Formula  Space group  Case  Method  Remark  Result
Zr4IrGa(100) surface  I422  9.9 Å film  optB88-vdW  -  average DOS within approximately ±0.2 eV of the Fermi level 1.130 states/eV per atom
Sc5AsTe5  C2/m  (100) surface, 6.0 Å film  r2SCAN+SOC  -  average DOS within approximately ±0.2 eV of the Fermi level 0.599 states/eV per atom
Hf2MoSi2(100) surface  P4/mbm  13.2 Å film  r²SCAN  -  average DOS within approximately ±0.2 eV of the Fermi level 0.611 states/eV per atom
NiCu4Al2(11-20) surface  R3m  4.0 Å film  r2SCAN+rVV10  -  average DOS within approximately ±0.2 eV of the Fermi level 0.658 states/eV per atom
Mg2PdSn2  I41/amd  -  N12  -  average DOS within approximately ±0.2 eV of the Fermi level 0.278 states/eV per atom
Sc5SbSe5  -  thin (100)-oriented layer, about 12 Å thick (on the ordered crystal's own axes)  optB88-vdW  -  average DOS within approximately ±0.2 eV of the Fermi level 0.508 states/eV per atom
Sc4InGaN2  P-6m2  (11-20) surface, 8.0 Å film  BEEF-vdW  -  average DOS within approximately ±0.2 eV of the Fermi level 0.693 states/eV per atom
HfPd4Zn5(110) surface  P4/mmm  8.7 Å film  LDA  -  average DOS within approximately ±0.2 eV of the Fermi level 0.491 states/eV per atom
AgCu3Au4Sn4(010) surface  C2/m  6.5 Å film  GGA-PBEsol  doubtful: the k-mesh, or the interpolation on it, may be too coarse  average DOS within approximately ±0.2 eV of the Fermi level 0.329 states/eV per atom
HfTi4C5  I4/mmm  (110) surface, 6.6 Å film  HSE  -  average DOS within approximately ±0.2 eV of the Fermi level 0.129 states/eV per atom
Pd5Cu2Sb(100) surface  I4/mmm  8.1 Å film  GGA-PBEsol  -  average DOS within approximately ±0.2 eV of the Fermi level 0.526 states/eV per atom
YPt2Ge(11-20) surface  P63/mmc  10.8 Å film  vdW-DF3-opt1  -  average DOS within approximately ±0.2 eV of the Fermi level 0.522 states/eV per atom
RhIn2(101) surface  I4/mcm  6.4 Å film  GGA-PBEsol  doubtful: the cells may differ in a second way, such as a distortion that only some of them made, so their differences needn't come from the stated change  average DOS within approximately ±0.2 eV of the Fermi level 0.586 states/eV per atom
L21 VNi2Al(110) surface  -  4.1 Å film  mBEEF  -  average DOS within approximately ±0.2 eV of the Fermi level 0.826 states/eV per atom
Al4Si(100) surface  I4/m  12.5 Å film  HSE  -  average DOS within approximately ±0.2 eV of the Fermi level 0.328 states/eV per atom
TaGa2Al  -  (100) film, about 11 Å thick ({110} on the underlying tetragonal axes), with Sn for the outermost Al  GGA-PBEsol  -  average DOS within approximately ±0.2 eV of the Fermi level 0.411 states/eV per atom
Hf2RuSi2(100) surface  P4/mbm  18.8 Å film  LDA  -  average DOS within approximately ±0.2 eV of the Fermi level 0.501 states/eV per atom
LaAg2Al2  I4/mmm  -  WC  -  average DOS within approximately ±0.2 eV of the Fermi level 0.637 states/eV per atom
Ca2NiCu(11-20) surface  R3m  4.0 Å film  HSE  -  average DOS within approximately ±0.2 eV of the Fermi level 0.469 states/eV per atom
MgLa2Zn  P4/mmm  -  HSE  -  average DOS within approximately ±0.2 eV of the Fermi level 0.666 states/eV per atom; average v_F 3.822 10⁵ m/s
Au3Ag3Al2(10-10) surface  P-62m  18.8 Å film  LDA  -  average DOS within approximately ±0.2 eV of the Fermi level 0.272 states/eV per atom
TiMnSb(001) surface  P4/nmm  12.1 Å film  r²SCAN  -  average DOS within approximately ±0.2 eV of the Fermi level 0.441 states/eV per atom
Ni7Cu2(11-20) surface  P-31m  6.4 Å film  r²SCAN  -  average DOS within approximately ±0.2 eV of the Fermi level 0.921 states/eV per atom; near-E_F spin polarization -65.05 %; maximum spin magnetic moment on a single atom 0.838 μ_B
Nb6Cu7(10-11) surface  R-3m  12.6 Å film  r2SCAN+SOC  -  average DOS within approximately ±0.2 eV of the Fermi level 0.904 states/eV per atom